DFT results

the trigonal Sr2CaF6 (11-20) surface (No. 164) (5.9 Å film) was studied in LDA, where its calculated band gap equals 5.5 eV.
Within PW91, Al4As3N (Pm-3m) (remark: doubtful: it includes the strain energy of another functional's geometry) is found to have an energy of mixing from AlN and AlAs in the Fm-3m structure of 484.4 meV/atom.
Within PBE+D3, a neutral vacant N site (next to 3 Ga and 1 In) in orthorhombic ordered In0.25Ga0.75N (No. 38) (under -0.5% of biaxial strain in the (010) plane ({110} on the underlying cubic axes), 32-atom cell) (remark: doubtful) is found to have a net spin moment of the cell of 0.329 μB and a largest spin moment on one atom of 0.055 μB.
triclinic YScGeSiO7 (No. 1) was studied in PBE, where its formation energy equals -2.9 eV per atom.